* wurtzite AlN in P63mc, C on N's site next to Mg on Al's site, charge 0, spin 1, about Cs symmetry, nucleus: Al with 3 N at 1.86 to 1.90 Å and 1 C at 1.95 Å, 1.95 Å from the atom with the most spin: PBEsol on HSE06 geometries (remark: the ground state is unsure; the isotropic part lacks core polarization) a<sub>iso</sub>(²⁷Al) -20.2 MHz, axial part b of the aluminum-27 hyperfine interaction (A∥ = A<sub>iso</sub> + 2b) 0.87 MHz